BaSrTi2O6 (Fm-3m), +1.12% shear strain between [001] and [110] by PBE (remark: doubtful) → harmonic mean of the directional hole effective masses 1.156 mₑ
Hf₃Si₃N₈ (R3, rhombohedral) by PBEsol → harmonic mean of the directional hole effective masses 1.405 mₑ
Sb₄Se₃Te₃, sheet by revTPSS (remark: doubtful) → harmonic mean of the directional hole effective masses 1.159 mₑ
CaCd₂As₂ (P3̄m1, trigonal), biaxial ε_∥ = -1%, (0001) plane by PBE (remark: doubtful: the gap is so narrow that the bands may be inverted) → harmonic mean of the directional hole effective masses 0.061 mₑ
SiO2 (C2), -3% uniaxial strain along [010] by optB88-vdW (remark: doubtful) → harmonic mean of the directional hole effective masses 4.679 mₑ
Sn3N4 (P31c) by RPBE (remark: doubtful) → harmonic mean of the directional hole effective masses 1.489 mₑ
lanthanum scandate (P3m1, trigonal) by LAK → harmonic mean of the directional hole effective masses 1.937 mₑ
Sr₂HfPbO₆ (Fm3̄m, cubic) by r2SCAN (remark: doubtful) → harmonic mean of the directional hole effective masses 1.261 mₑ
lanthanum zinc titanate (R3̄, rhombohedral) by r2SCAN (remark: doubtful) → harmonic mean of the directional hole effective masses 0.985 mₑ
Cs₂Sr₂BrCl₅ (I4/mmm, tetragonal) by r2SCAN (remark: doubtful) → harmonic mean of the directional hole effective masses 1.770 mₑ
Ga₄Se₃S (P3m1, trigonal), ε_[11̄00] = -1%, uniaxial by PBEsol+D3(BJ) → harmonic mean of the directional hole effective masses 0.245 mₑ
In₄GaP₅ (R3m, rhombohedral) by PBE → harmonic mean of the directional hole effective masses 0.110 mₑ
Zn₅S₄Te (I4̄m2, tetragonal), biaxial ε_∥ = +1.5%, (001) plane by PBEsol → harmonic mean of the directional hole effective masses 0.479 mₑ, elastic strain energy 2.351 meV atom⁻¹, mean in-plane stress (negative in compression) 1.228 GPa
silicon phosphide, sheet, both in-plane lattice constants changed by -2% by LAK → harmonic mean of the directional hole effective masses 2.262 mₑ
Hf₂Se₃S, sheet by PBE → harmonic mean of the directional hole effective masses 0.186 mₑ
InAlSb2 (P-4m2), +1.6% uniaxial strain along [001] by PBEsol → harmonic mean of the directional hole effective masses 0.080 mₑ, elastic strain energy 0.991 meV atom⁻¹, uniaxial tensile stress (negative in compression) 0.734 GPa